DFT results

## Cd2SnGeP4 (space group I-4)
DFT-r2SCAN results
shear modulus: 35 GPa
elastic modulus: 89 GPa

## Mg₃Pd₃Zn₂ (space group Immm, No. 71)
DFT-r2SCAN results
shear modulus: 44 GPa
elastic modulus: 115 GPa

## ThPt₂Si₂ (space group P4/nmm, No. 129)
DFT-r2SCAN results
shear modulus: 73 GPa
elastic modulus: 192 GPa

## Li₂MnW₂O₈ (space group P1̄, No. 2)
r2SCAN+U results
shear modulus: 57 GPa
elastic modulus: 145 GPa